Calculated properties

DD-PBE0 on HSE06 geometries predicts that a Fe dopant on a Mg site in MgO (charge +2, spin 2, about D4h symmetry, nucleus: Mg with 6 O at 2.06 to 2.14 Å, 3.01 Å from the atom with the most spin, mean of 4 alike) has a ²⁵Mg NQCC of -2.41 MHz and a spin density integrated over the atom's Voronoi cell of 0.002 electrons.